Computed values

We ran rev-vdW-DF2//r2SCAN+rVV10 on the reaction Ga(C2H5)3(g) → Ga(C2H5)2* + C2H5* (dissociative adsorption; Ga(C2H5)2 goes to the N atom and C2H5 to the In atom) at two top atoms that face each other across a trough (bare In and bare N) on clean (10$\bar{1}$0)-oriented InN surface (slab model with a 1.61 nm² lateral cell) (remark: r2SCAN+rVV10 missed its lab check on barriers) and found that its activation energy from the adsorbed state is 0.04 eV, its apparent activation energy (TS relative to the separated reactants) is -1.76 eV and its activation energy of the reverse reaction is 0.32 eV.